DFT results

## ordered Hf₀.₅Zr₀.₅O₂ (Pc), sulfur atom occupying an oxygen lattice site, polar orthorhombic phase, Hf and Zr in alternate (001) planes, charge +2, on the O site with 2 Hf at 2.04 to 2.13 Å and 1 Zr at 2.17 Å, atom: Hf with 6 O at 1.97 to 2.20 Å and 1 S at 2.45 Å, 2.4 Å from the defect
HSE06 ΔSCF on r²SCAN geometries results
remark: such values missed their lab check, which had only other elements; the frozen core may make Hf's shifts 10 to 20% too large
Hf 4f core-level shift relative to the perfect crystal: 0.12 eV

## monoclinic HfO2 (P21/c), Rh on Hf's site, net spin 2 μB at charge +1 and 1 μB at charge 0
DFT (r2SCAN) results
remark: the spin is unsure; such energies were too low in their lab check
vertical emission energy for radiative electron capture at charge state +1: 3.38 eV

## Cl on O's site in amorphous In-Ga-Zn oxide (In:Ga:Zn = 2:3:1), at an O site originally bonded to Ga at 1.85 Å, Ga at 2.02 Å, In at 2.09 Å, Fermi level at the conduction band minimum, against ½Cl2 and ½O2
HSE06 (relaxed in HSE06) results
remark: a learned potential made the glass; not checked against measurements; one site in one model
E_f (q = +1): 1.41 eV
E_f (q = -1): 3.74 eV

## OH-terminated amorphous Al₂O₃ (7.2 OH nm⁻²), C atom (bonded to O and 2 C; one of 2 alike) of intact adsorbed acetylacetone (enol), coverage = 0.90/nm2
r²SCAN ΔSCF on r²SCAN+rVV10 geometries results
remark: not checked against measurements; one small patch, and a learned potential made the glass; the surface is metastable, as it has a lower form; less sure, as electrons probably drifted into a level that the hole pulls down
C 1s core-level binding energy shift ΔEB referenced to C bonded to O and 2 C in the free Hacac molecule (1.31, 1.38 and 1.49 Å from its heavy neighbors): 0.22 eV
final-state (screening) part of the C 1s shift (relative to C bonded to O and 2 C in gaseous Hacac, 1.31, 1.38 and 1.49 Å from its heavy neighbours): -1.00 eV

## gaseous CoI, name: cobalt monoiodide
CCSD(T)//ωB97X-D3(BJ) results
remark: not checked against measurements; probably a little low, as the bonds to iodine come out too short
vertical EA: 1.45 eV

## *AlClI₂ → *AlI₂ + *Cl on the Al/Sc-terminated Al₃Sc(111) facet
harmonic transition-state theory on r²SCAN+rVV10//rev-vdW-DF2 results
remark: the same calculation in rev-vdW-DF2 missed its lab check on barriers
log10 kf(200 °C) in s⁻¹: 9.4
log10 kf(300 °C) in s⁻¹: 10.0
log10 kf(400 °C) in s⁻¹: 10.4
log10 of the reverse rate constant in s⁻¹ at 300 °C, per site at unit coverages: 9.9
base-10 logarithm of the reactive sticking coefficient at 300 °C: 0.0

## TaN(100) (cubic, clean, distorted), C atom (in C4F6; bonded to 2 F and 2 C; one of 2 alike) of reacted octafluorocyclobutane (split into C4F6 (on Ta) and 2 × F (on Ta)), coverage = 0.65/nm2
r²SCAN ΔSCF on r²SCAN+rVV10 geometries results
remark: its lab check passed, but had no case like this; the thin slab distorts; the surface is metastable, as it has a lower form; the slab is probably too thin, so it may be 0.4 eV off; other products may be lower
C 1s core-level binding energy (CLBE, Fermi-level reference, aligned to one measured peak): 291.00 eV

## aqueous cleavage of the Si-O bond of Si(CH3)-O at a corner of the cage Si4O6, whose other corners bear H (a cluster model of a low-k organosilicate) by water, 3 additional explicit water molecules, pure water, direct pathway without an adduct
LC-ωPBE-D3(BJ)/SMD//B3LYP-D4 results
remark: this method missed its lab check; the change with temperature is unreliable
base-10 logarithm of the per-bond Eyring rate (s⁻¹) in neat water at 80 °C: -0.6
base-10 logarithm of the per-bond Eyring rate (s⁻¹) in neat water at 160 °C: 0.2

## Ga(H₂O)₆³⁺ (aq), geometry: octahedral, multiplicity: 1
ωB97M-V/SMD//B3LYP-D4 with no outer waters results
ε_HOMO: -13.334 eV
orbital energy of the possibly diffuse LUMO: 0.024 eV
ΔE_solv (continuum model): -2002.0 kJ/mol
dipole moment (origin at the center of mass): 5.44 D

## thermal Ru ALD (precursor: Ru(cymene)(chd), reactant: (CH₃)₃CNH₂, substrate: Ru(0001)), doses: 10 Pa for 2 s then 100 Pa for 10 s, with 5 s purges, chd: 1,3-cyclohexadiene, cymene: p-cymene
a mean-field microkinetic model on optB88-vdW//rev-vdW-DF2 (worse than guessing on published processes) results
remark: this model missed its lab check; the model has no sink for the precursor's carbon, so any that stays limits growth; no growth of Ru, with solid C favoured; that may be false, as this functional puts deposition too far uphill
net Ru gain per ALD cycle at a substrate temperature of 100 °C: 0.00 atoms/nm²
net Ru gain per ALD cycle at a substrate temperature of 200 °C: 0.00 atoms/nm²
net Ru gain per ALD cycle at a substrate temperature of 300 °C: 0.00 atoms/nm²
net Ru gain per ALD cycle at a substrate temperature of 400 °C: 0.00 atoms/nm²

## aqueous reaction H3PO4 + Si(OH)3(NHSi(OH)3) → Si(OH)3(NH2) + Si(OH)3(OP(O)(OH)2), 1 molar in pure water, molecules treated as undissociated, explicit solvent omitted
DLPNO-CCSD(T)/CBS//B3LYP-D4 plus ωB97M-V/SMD solvation results
remark: checked against only a few measurements
change in Gibbs energy on reaction at 25 °C: -34.5 kJ/mol

## dissociative ionization of gas-phase SiF(OSiH₃) by electron impact to give Si(OSiH₃)⁺ + F + 2e⁻
CCSD(T)//ωB97X-D3(BJ) results
remark: not checked against measurements
thermochemical threshold Eth(0 K): 12.78 eV

## gas-phase ion-pair formation e⁻ + ZrCpH → ZrCp⁺ + H⁻ + e⁻
B2GP-PLYP-D3(BJ)//ωB97X-D3(BJ) results
remark: not checked against measurements
thermochemical threshold Eth(0 K): 8.06 eV

## gaseous Mo(MeCp)(CO)⁺, triplet, cation of: carbonyl(methylcyclopentadienyl)molybdenum
B2GP-PLYP-D3(BJ)//ωB97X-D3(BJ) results
remark: the singlet is spin-contaminated, so the true gap is probably about twice this
ΔE(triplet → singlet) excluding zero-point energy: 0.28 eV

## CuAu-I ordered InGaAs2 (P-4m2), Ga on As's site, an ordered alloy, in its lowest form at each charge
DFT (r2SCAN) results
remark: not checked against measurements
V_rel (q = 0): 1.2 Å3
dE_f/dε for biaxial strain in the (001) plane, tension positive, q = 0: 78 meV/%
formation energy change per unit tensile strain under uniaxial stress along [100] (tetragonal axes), lowest value over orientations, q = 0: -42 meV/%
formation energy change per unit tensile strain under uniaxial stress along [100] (tetragonal axes), highest value over orientations, q = 0: 119 meV/%

## H-terminated Si(110) except at the reaction site, reaction SiH2Cl2(g) → SiH2Cl* + Cl* (dissociative adsorption) at two bonded surface atoms (bare Si and bare Si), 1.25 nm² surface cell
transition-state theory on HSE06-D3(BJ)//r²SCAN+rVV10 results
remark: r2SCAN+rVV10 missed its lab check on barriers
log10 of the number of barrier crossings per second per free site from the gas at 1 Torr, 400 °C: 4.0
log10 of the number of barrier crossings per second per free site from the gas at 1 Torr, 600 °C: 3.4
log10 of the number of barrier crossings per second per free site from the gas at 1 Torr, 800 °C: 3.0
log10 of the number of barrier crossings per second per free site from the gas at 1 Torr, 1000 °C: 2.8